First-principles data

According to optB88-vdW, rhombohedral LaPdAs$_2$ (R-3m, No. 166) has a calculated energy gap of 0.0 eV.